SiO2(101) (α-cristobalite, 4.9 single silanols/nm²), reaction O-Al(NMe2)2* + NH3 → O-Al(NH2)(NMe2)* + HNMe2 (co-reactant's ligand exchange; following O-H* + Al(NMe2)3 → O-Al(NMe2)2* + HNMe2; the grafted Al is bonded to one O and one OH of the surface), calculated in a cell of 1.63 square nanometers by HSE06-D3(BJ)//r²SCAN+rVV10 (remark: r2SCAN+rVV10 missed its lab check on barriers; a higher saddle may lie on the way; the saddle covers only a later part of the step) => intrinsic activation energy (adsorbed state to transition state) 0.03 eV, E(TS) − E(separated reactants) -0.92 eV